First-principles data

| formula | space group | system | method | remark | result |
|---|---|---|---|---|---|
| Au2 Y1 | I4/mmm, tetragonal | (001) surface, slab thickness = 8.9 Å | r2SCAN+SOC | - | electronic density of states near the Fermi level (within about 0.2 eV) 0.719 states/eV per atom |
| Hf1 Pd2 Pt1 | I4/mmm, tetragonal | (100) surface, slab thickness = 4.0 Å | HSE12s | - | electronic density of states near the Fermi level (within about 0.2 eV) 0.284 states/eV per atom |
| Au1 Ba2 Sr6 | Fm-3m, cubic | (111) surface, slab thickness = 14.1 Å | DFT (r2SCAN) | doubtful | electronic density of states near the Fermi level (within about 0.2 eV) 1.249 states/eV per atom |
| Ni4 Pt5 | C2/m, monoclinic | (001) surface, slab thickness = 22.7 Å | DFT (r2SCAN) | - | electronic density of states near the Fermi level (within about 0.2 eV) 1.052 states/eV per atom; spin polarization near the Fermi level -57.25 %; largest local spin magnetic moment μ_spin 1.019 Bohr magnetons |
| F6 In1 Pt1 | C2/m, monoclinic | 2D sheet, layer count 2 | r2SCAN+rVV10 | doubtful: the average over energy may be far from the value at the Fermi level itself, and can even change the other way | electronic density of states near the Fermi level (within about 0.2 eV) 0.632 states/eV per atom |
| Ba1 In1 O6 Te1 | P312, trigonal | (11-20) surface, slab thickness = 8.2 Å | MS0 | - | electronic density of states near the Fermi level (within about 0.2 eV) 0.878 states/eV per atom |
| Al1 Cu1 Pt2 | I4/mmm, tetragonal | (100) surface, slab thickness = 4.0 Å | DFT (r2SCAN) | - | electronic density of states near the Fermi level (within about 0.2 eV) 0.353 states/eV per atom |
| S2 Sc3 Se2 | C2/m, monoclinic | (001) surface, slab thickness = 19.1 Å | mTASK | - | electronic density of states near the Fermi level (within about 0.2 eV) 0.285 states/eV per atom |